| compound | symmetry | system | theory | remark | result |
|---|---|---|---|---|---|
| Ba₂ScSbO₆ | No. 225 | S-on-O substitution, 1 of 24 replaced | BEEF-vdW | doubtful: it includes the strain energy of another functional's geometry | energy of substitution 3.95 eV |
| SrCa₃Au₆Ag₂ | No. 22 | - | PBEsol | - | average volume per atom 22.7 Å³/atom |
| Cs₄H₃Br | No. 47 | neutral vacant Br site, periodic cell with 32 atoms | r2SCAN | - | total spin moment per cell 1 μB; maximum atom-resolved spin moment 0.027 μB |
| SrBiSe₂F | - | Si-on-Bi substitution in a sheet, 1 of 4 replaced | optPBE-vdW | doubtful: the moment doesn't fit the electron count, so bands are partly filled on this k-mesh | total spin moment per cell 0.869 μB; maximum atom-resolved spin moment 0.189 μB |
| ordered Si₀.₅Ge₀.₂₅Sn₀.₂₅ | No. 40 | - | HSE06 | - | calculated HOMO-LUMO gap 0.060 eV |
| CdZn₃S₃Se | No. 8 | - | LDA | - | m_e* 0.12 m_e |
| Cd5HgSe6 | P31m | Au substituting for Cd (site 2 of 2), 1 in 15 | r2SCAN | doubtful | total spin moment per cell 0.379 μB; maximum atom-resolved spin moment 0.081 μB |
| SrLa₃Pd₄As₄ | No. 12 | - | r2SCAN | - | average DOS within approximately ±0.4 eV of the Fermi level 0.229 states/eV per atom; Voigt–Reuss–Hill shear modulus 38.02 GPa; Hill Young's modulus E_H 100.1 GPa; energy relative to the composition-weighted average of LaPdAs and SrPdAs in their P63/mmc forms -14.08 meV per atom; Poisson's ratio (Voigt–Reuss–Hill average) 0.317; longitudinal wave velocity of the polycrystalline aggregate 4.352 km s⁻¹ |